Calculations on Hf-site Sn paired with O-site S in monoclinic hafnia (charge -1, spin 1/2, on the O site with 3 Hf at a mean 2.08 Å, about C1 symmetry, nucleus: O with 3 Hf at 2.14 to 2.22 Å, 1 Sn at 2.20 Å and 1 O at 2.46 Å, 2.2 Å from the atom with the most spin) with r2SCAN on HSE06 geometries (remark: this charge is never the stable one) yield an eQV_zz/h at the ¹⁷O nucleus of -1.12 MHz and a net spin within the atom's Voronoi cell of 0.095 electrons.
Calculations on an interstitial H atom paired with Hf-site Sr in HfZrO4 (HZO) [Pc, monoclinic] (polar orthorhombic phase, Hf and Zr in alternate (001) planes, charge 0, spin 1/2, about C1 symmetry, nucleus: O with 1 O at 2.08 Å, 1 Hf at 2.09 Å, 1 Zr at 2.10 Å and 1 Sr at 2.32 Å, with the most spin) with r2SCAN on HSE06 geometries (remark: this charge is never the stable one) yield an eQV_zz/h at the ¹⁷O nucleus of -8.99 MHz and a net spin within the atom's Voronoi cell of 0.560 electrons.